First-principles data

| Formula | Space group | Functional | Result |
|---|---|---|---|
| Y3RuAl3Sn2 | P-62m | r2SCAN | total DOS at the Fermi energy calculated with SOC 0.29 per eV per atom |
| Sr2InGa2 | C2/m | r2SCAN | electronic DOS at the Fermi energy 0.45 per eV per atom |
| CaFe2Ti2(PO4)6 | R3 | r2SCAN+U | NV (300 K) 6.8e+20 per cm³; separation of the two highest valence bands in the VBM spin channel 0.00 eV; energy offset to the valence-band maximum of the other spin channel 0.12 eV |
| UHBr2 | R3m | HSE06 | theoretical smallest valence-to-conduction band separation at the same k-point 2.23 eV |
| CsRbAu2ZrTe4 | P2 | HSE06 | theoretical smallest valence-to-conduction band separation at the same k-point 2.11 eV; bandgap calculated with spin–orbit coupling (SOC) 1.82 eV; theoretical lowest direct bandgap including spin-orbit interaction 2.05 eV |
| LiAcO(TeO3) | P21/m | r2SCAN | volume per atom 15.5 Å³/atom |
| Ag2Mn3V3O12 | C2/c | r2SCAN+U | O 2p electron count per atom (filled states) 4.9; mean energy of the filled oxygen 2p states measured from the valence band edge -4.07 eV |
| SrMo2O2(P2O7)2 | P21/c | r2SCAN+U | shear modulus μ 36.7 GPa; Young's modulus E 95.3 GPa; Poisson ratio 0.30; crystallographic density Dx 3.72 g/cm³; bulk modulus of elasticity 75.6 GPa; elastic anisotropy (universal index) 0.95 |